DFT results

Calculations on Al2PAs (Pca21) with sX-LDA yield a conduction-band effective mass of 0.13 m₀. With DFT-PBEsol, we obtain for Sn<sub>3</sub>Mg<sub>6</sub>Sr<sub>2</sub> (P-62m, no. 189) a lowest zone-centre optic mode frequency (negative when imaginary) of 67.68 1/cm. Calculations on Ga on the Mg site (site 1 of 2) in ZrHfMg<sub>2</sub>N<sub>4</sub> (P2/m, no. 10) (1 out of 8) with PET-OMat-S (machine-learned potential) yield a substitution energy of 2.47 eV. Calculations on Ni on the Si site in WHfSi (Pnma, no. 62) (1 out of 8) with DFT-r2SCAN yield an a of 6.891 Å, a b-axis length of 3.496 Å, a lattice parameter c of 8.181 Å, an average nearest-neighbor distance at the 9-coordinate dopant site of 2.659 Å and a relative change in volume per atom of -0.091 %. Calculations on Au on the Hg site (site 3 of 3) in Zn<sub>3</sub>Hg<sub>3</sub>SeTe<sub>5</sub> (Pm, no. 6) (1 out of 6) with DFT-r2SCAN (remark: doubtful: the moment doesn't fit the electron count, so bands are partly filled on this k-mesh) yield a theoretical highest occupied to lowest unoccupied eigenvalue gap of 0.000 eV. With DFT-PBEsol, we obtain for CdCu<sub>2</sub>GeS<sub>3</sub>Se (Cm, no. 8) (remark: doubtful: the gap is so narrow that the bands may be inverted) a hole conductivity effective mass (directional harmonic mean) of 1.045 m₀. With DFT-PBEsol, we obtain for Bi<sub>2</sub>AuCa (I4/mmm, no. 139) an a of 4.689 Å, a lattice parameter c of 18.81 Å, a ρ<sub>calc</sub> of 10.52 g/cm3, a ⟨d<sub>NN</sub>⟩ of 3.112 Å and a shortest interatomic distance d<sub>min</sub> of 2.986 Å. Calculations on a neutral Ba vacancy defect (site 2 of 2) in Sn<sub>2</sub>CaBa<sub>3</sub>O<sub>9</sub> (P-3m1, no. 164) (30-atom simulation cell) with r²SCAN+D3(BJ) yield a density of states N(E) averaged over approximately E<sub>F</sub> ± 0.4 eV of 0.968 states/eV per atom. Calculations on Si substituting for Au in β-Ti3Au (Pm-3n) (1 in 8) with PBEsol+DMFT yield a long-time d-shell moment in the paramagnet (maximum over sites) of 0.205 μ_B and a largest instantaneous d-shell moment m<sub>inst</sub> of 1.667 μ_B. With r²SCAN+SOC, we obtain for Sn substituting for Zn in PtCu6Zn (P4/mmm) (1 in 4) a density of states N(E) averaged over approximately E<sub>F</sub> ± 0.4 eV of 0.286 states/eV per atom. Calculations on GaCuTi<sub>4</sub>N<sub>2</sub> (P-6m2, no. 187) with PET-OMat-S (machine-learned potential) yield a lowest zone-centre optic mode frequency (negative when imaginary) of 81.88 1/cm. With WC, we obtain for the (010) surface of CsVCl6 (C2/m) (17.2 Å film) an electron affinity χ of 6.10 eV. With DFT-r2SCAN, we obtain for the (10-10) surface of ScMnGe (P-62m) (22.6 Å film) a magnetic moment per atom of 1.22 μB per atom. Calculations on ZrHf<sub>3</sub>Mg<sub>3</sub> (P6<sub>3</sub>/m, no. 176) with PET-MAD-S 1.6 (machine-learned potential) yield an elastic constant C<sub>44</sub> of 26.73 GPa, a Poisson's ratio (Voigt–Reuss–Hill average) of 0.326, a polycrystalline longitudinal sound velocity of 3.687 km/s, a transverse acoustic velocity v<sub>T</sub> in polycrystalline form of 1.874 km/s and a θ<sub>D</sub>^el of 222.8 K. In experiments on Sn (I41/amd), the work function is 4.3 eV (clean surface). Calculations on the (001) facet of bct tin (I4/mmm, no. 139) (film 6.7 angstroms in thickness) with DFT-HSE06 (remark: doubtful) yield a WF of 4.01 eV. With PET-OMAD-S (machine-learned potential), we obtain for AgBa<sub>4</sub>Ge (C2/c, no. 15) a volume of 40.8 Å^3/atom.